First-principles data

tetragonal Hf2CrZn (#123)
functional: r²SCAN
average volume of hafnium atoms by Bader partitioning: 16.5 Å^3
average volume of chromium atoms by Bader partitioning: 18.2 Å^3
average volume of zinc atoms by Bader partitioning: 19.2 Å^3

rhombohedral Na4Y3BiTe8 (#166)
functional: r2SCAN+rVV10
mean net atomic charge of Na from Bader analysis: 0.85 e
mean net atomic charge of Y from Bader analysis: 1.88 e
mean net atomic charge of Bi from Bader analysis: 0.91 e
mean net atomic charge of Te from Bader analysis: -1.25 e

Rh5Ga2As (Pbam)
functional: r²SCAN
bulk modulus: 204 GPa

BaCaMnSe3 (Cmcm)
functional: r2SCAN+rVV10
remark: elastically unstable
elastic modulus c44: -0.8 GPa
elastic modulus c55: 28.3 GPa
elastic modulus c66: 35.5 GPa

cubic La2ZnSn (#225)
functional: r²SCAN
λ_dip (reflectance): 690 nm
reflectance at the dip minimum: 49 %

Cr2AlC MAX phase (P63/mmc)
functional: r²SCAN
absolute value of eQV_zz/h at the aluminum nucleus: 11.8 MHz
highest zero-field quadrupole resonance frequency of the Al nuclei: 3.54 MHz
Vzz at the C nucleus: 0.47 ×10²¹ V/m²
C-site field-gradient asymmetry parameter: 0.51

tetragonal Cs2GeI4 (#139)
functional: r2SCAN+rVV10
ΔE_hull: 14 meV atom⁻¹
cohesive energy: 2.80 eV per atom
mass per unit volume: 4.36 g cm⁻³
SOC-corrected formation energy: -1.154 eV per atom

tetragonal Ti2PdPt9 (#123)
functional: r²SCAN
plasma energy: 4.34 eV
r.m.s. Fermi speed: 3.79 ×10⁵ m/s
λ × ρ0: 11.1 ×10⁻¹⁶ Ω m²
minimum plasma frequency: 3.18 eV
largest principal value of ωp: 4.82 eV
product of resistivity and electron mean free path along the most favourable axis: 9.30 ×10⁻¹⁶ Ω m²

hexagonal TbPtSn (#189)
functional: r²SCAN
average volume of terbium atoms by Bader partitioning: 16.7 Å^3
average volume of platinum atoms by Bader partitioning: 26.3 Å^3
average volume of tin atoms by Bader partitioning: 22.1 Å^3

tetragonal ordered BeGe0.5Si0.5P2 (#82)
functional: r²SCAN
first-order pressure coefficient of the electronic gap: -18.3 meV/GPa
calculated band gap volume deformation potential: 1.75 eV
calculated volume deformation potential of the minimum direct band gap: 2.42 eV
B: 95.4 GPa

CaCoRuAs2 (I-4m2)
functional: r²SCAN
ratio of absorption cross-section to particle volume for a small sphere suspended in water at wavelengths of 400 to 700 nm: 21 μm²/μm³
ratio of absorption cross-section to particle volume for a small sphere suspended in water at wavelengths of 700 to 1350 nm: 6.4 μm²/μm³

monoclinic CeEu2TaO6 (#14), 151Eu Mössbauer resonance
functional: r²SCAN
isomer shift (IS) at the Eu site relative to EuF3: -11.8 mm/s
Eu quadrupole coupling constant: -15.51 mm/s
Vzz at the Eu nucleus: -12.3 ×10²¹ V/m²
Eu-site field-gradient asymmetry parameter: 0.55